Simulation summary

At the PBEsol level, P3Pd2Pt2Sr2(100) (I-4m2, no. 119) (film thickness 4.2 Å) shows a work function of 3.90 eV. At the HSE06 level, the neutral zirconium vacancy in GeO8TiZr2 (C2/m, no. 12) (36 atoms per supercell) shows a calculated widest DOS gap near the Fermi level E_F of 1.907 eV, a calculated energy separation between the highest filled and lowest empty states of 1.907 eV, a net spin magnetic moment per cell of 4 Bohr magnetons and a maximum site-projected spin moment of 0.722 Bohr magnetons.